Compound	Case	Method	Minimum nonbonded H(ads)···H(surf) distance [Å]
tBuNH2 adsorbed on Si(111), with one H on each top Si atom	adsorbed as the whole molecule, 0.87 per square nanometre	r2SCAN+rVV10	2.22
SiH3(NMe2) adsorbed on 4H-SiC(000-1), with one H on each top C atom	coverage 1.02 per nm², intact	r2SCAN+rVV10	2.23